DFT results

Formula	Method	Remark	Energy change on adsorbing an isolated atom on the surface (negative if bound) [eV]
one Ir adatom on the Au(111) surface biaxially compressed by 3%	GGA-PBEsol	the same calculation in r2SCAN+rVV10 missed its lab check on metal adatoms; functionals disagree on its spin	-4.239
isolated Au adatom on Mo(110) under 3% biaxial tensile strain	GGA-PBEsol	the same calculation in r2SCAN+rVV10 missed its lab check on metal adatoms	-4.127
one Ta adatom on the Cu(100) surface biaxially compressed by 3%	r2SCAN+rVV10	this method missed its lab check on metal adatoms; functionals disagree on its spin	-4.550
isolated W adatom on Pt(111) under 3% biaxial tensile strain	r2SCAN+rVV10	this method missed its lab check on metal adatoms; the adatom is metastable, as it's lower once it enters or rearranges the surface; the slab's magnetism may be an artefact	-6.978